Q: What does optB86b-vdW give for a (101)-cut slab of W2Mo (parent-cubic {310} orientation, thickness of about 12 Å, with replacement of the outermost tungsten by vanadium)?
A: The density of states N(E) averaged over approximately EF ± 0.2 eV is 0.743 states/eV per atom.

Task: estimate the optB86b-vdW result for Cr2FeAl(110) (space group F-43m, no. 216) (6.0 Å slab) (remark: doubtful).
Answer: net magnetic moment μ 0.46 μ_B/atom

Q: What does RS-DDH give for palladium on the aluminum site (Pd(Al)) in tialite (Al2TiO5) (12.5% Pd doping)?
A: The calculated largest gap near EF is 3.624 eV, the calculated energy gap between occupied and unoccupied states is 3.624 eV, the net spin magnetization integrated over the cell is 1 μ_B and the largest atomic spin magnetic moment is 0.637 μ_B.

Task: estimate the GGA-PBEsol result for a (001)-cut slab of TiTa2Ge6 (~14 Å slab cut parallel to {0001} of the hexagonal parent structure, with Mo occupying the outermost Ta sites).
Answer: calculated band-gap energy 0.00 eV

Task: estimate the r²SCAN+D3(BJ) result for SrBeAsH (space group P3m1, no. 156).
Answer: calculated minimum direct energy gap 2.751 eV

Q: What does GGA-PBEsol give for Fr2CuF5 (space group P4/mmm, no. 123) (remark: doubtful: the cell's symmetry or starting geometry may have kept it from a lower structure)?
A: The density of states N(E) averaged over approximately EF ± 0.4 eV is 0.298 states/eV per atom and the spin polarization near EF is 63.57 %.

Task: estimate the vdW-DF2 result for TaNb2W2Si10(001) (space group Fmmm, no. 69) (11.4 Å slab).
Answer: vacuum work function 4.37 eV

Q: What does r²SCAN give for copper on the gold site (Cu(Au)) in TiAu4Zn3 (space group P4/mmm, no. 123) (1 out of 16)?
A: The energy of substitution is 0.39 eV.

Q: What does BEEF-vdW give for Cd substituting for Mn in Mn2Co4AlGe (space group R-3m) (1 in 8) (remark: doubtful: it includes the strain energy of another functional's geometry)?
A: The energy of substitution is 2.35 eV.

Q: What does HSE06+D3(BJ) give for bromine on the chlorine site (Br(Cl)) in ZrICl (space group C2/m, no. 12) (12.5% Br doping)?
A: The calculated largest gap near EF is 1.080 eV and the calculated energy gap between occupied and unoccupied states is 1.080 eV.

Q: What does HSE give for Ta3Te4 (space group P63/m)?
A: The density of states N(E) averaged over approximately EF ± 0.4 eV is 0.283 states/eV per atom.

Q: What does DFT-LDA give for Fe6Pt3PdNi2 (space group P4/mmm, no. 123)?
A: The density of states N(E) averaged over approximately EF ± 0.4 eV is 0.859 states/eV per atom, the spin polarization near EF is -37.00 % and the largest atomic spin magnetic moment is 2.710 μ_B.

Task: estimate the HSE result for CaAl2O4(010) (space group P2_1/m, no. 11) (7.5 Å slab).
Answer: calculated minimum direct energy gap 5.319 eV

Task: estimate the r²SCAN result for gold on the zinc site (Au(Zn)) in Ca2MgZnBi4 (space group C2, no. 5) (1 out of 4).
Answer: cell parameter a 6.340 Å, unit-cell parameter b 6.339 Å, cell length c 11.85 Å, average bond length at the dopant site (8 nearest neighbors) 3.007 Å and relative change in volume per atom -0.394 %

Q: What does HSE give for Cs2AgBiCl6(100) (space group I4/m, no. 87) (11.3 Å slab)?
A: The electron affinity is 3.85 eV.

Q: What does r²SCAN+SOC give for carbon on the phosphorus site (C(P)) in Ga2AlN2P (space group P6_3mc, no. 186) (1 out of 6)?
A: The density of states N(E) averaged over approximately EF ± 0.4 eV is 0.056 states/eV per atom.